{"compound": "monoclinic Bi2In2Sb2Te9", "space_group": "No. 8", "system": "sheet, 1 layer", "method": "rVV10", "ionization potential (IP) [eV]": 5.27}
{"compound": "LuAuAl", "space_group": "P31m", "method": "HSE12s", "density of electronic states g(E) within roughly 0.4 eV on either side of the Fermi level [states/eV per atom]": 0.410}
{"compound": "Pd2NiAu", "space_group": "P4/mmm", "system": "(110) surface, 5.9 Å film", "method": "HSE12", "remark": "doubtful: it includes the strain energy of another functional's geometry", "surface formation energy [J/m2]": 1.13}
{"compound": "CrB-type GeY", "system": "(110)-oriented surface, 11.8 Å film", "method": "DFT (r2SCAN)", "density of electronic states g(E) within roughly 0.2 eV on either side of the Fermi level [states/eV per atom]": 0.636}